DFT results

C₁₀H₁₀Br₂HgN₆O₂ (P1̄) by r2SCAN+rVV10 → Hg 5d PDOS per atom integrated over occupied states 10, DOS-weighted average of E − E_VBM over occupied Hg 5d states -5.58 eV, C 2p PDOS per atom integrated over occupied states 2.3, DOS-weighted average of E − E_VBM over occupied C 2p states -5.62 eV, O 2p PDOS per atom integrated over occupied states 4.7, DOS-weighted average of E − E_VBM over occupied O 2p states -3.20 eV
SrAgIn₅ (P4/mmm) by r²SCAN → Ag 4d PDOS per atom integrated over occupied states 9.7, normalized first moment of the occupied Ag 4d projected density of states about EF -5.60 eV, In 5s PDOS per atom integrated over occupied states 1.3, normalized first moment of the occupied In 5s projected density of states about EF -5.22 eV, In 5p PDOS per atom integrated over occupied states 2.1, normalized first moment of the occupied In 5p projected density of states about EF -2.82 eV
Ti₆TaIr₅ (Immm) by r²SCAN → Ti 3d PDOS per atom integrated over occupied states 2.8, normalized first moment of the occupied Ti 3d projected density of states about EF -2.85 eV, Ta 5d PDOS per atom integrated over occupied states 4.4, normalized first moment of the occupied Ta 5d projected density of states about EF -1.97 eV, Ir 5d PDOS per atom integrated over occupied states 8.0, normalized first moment of the occupied Ir 5d projected density of states about EF -3.89 eV
Sc₄GaS₃ (I4/mmm) by r²SCAN → Sc 3d PDOS per atom integrated over occupied states 1.9, normalized first moment of the occupied Sc 3d projected density of states about EF -3.01 eV, Ga 4s PDOS per atom integrated over occupied states 1.3, normalized first moment of the occupied Ga 4s projected density of states about EF -6.44 eV, Ga 4p PDOS per atom integrated over occupied states 2.7, normalized first moment of the occupied Ga 4p projected density of states about EF -1.57 eV
Pr5Mg41 (I4/m) by r²SCAN → Pr 5d PDOS per atom integrated over occupied states 3.1, normalized first moment of the occupied Pr 5d projected density of states about EF -1.18 eV
TaCuSi (Imma) by r²SCAN → Ta 5d PDOS per atom integrated over occupied states 4.3, normalized first moment of the occupied Ta 5d projected density of states about EF -2.63 eV, Cu 3d PDOS per atom integrated over occupied states 9.6, normalized first moment of the occupied Cu 3d projected density of states about EF -4.24 eV, Si 3p PDOS per atom integrated over occupied states 3.0, normalized first moment of the occupied Si 3p projected density of states about EF -5.15 eV
BiZnCoO₅ (P2₁/c) by r2SCAN+U → Co 3d PDOS per atom integrated over occupied states 6.8, DOS-weighted average of E − E_VBM over occupied Co 3d states -4.43 eV, O 2p PDOS per atom integrated over occupied states 5.1, DOS-weighted average of E − E_VBM over occupied O 2p states -2.58 eV
Rb3KRu2O8 (P-3m1) by r²SCAN → Rb 4p PDOS per atom integrated over occupied states 6.0, DOS-weighted average of E − E_VBM over occupied Rb 4p states -10.67 eV, K 3p PDOS per atom integrated over occupied states 5.9, DOS-weighted average of E − E_VBM over occupied K 3p states -12.87 eV, Ru 4d PDOS per atom integrated over occupied states 5.4, DOS-weighted average of E − E_VBM over occupied Ru 4d states -5.73 eV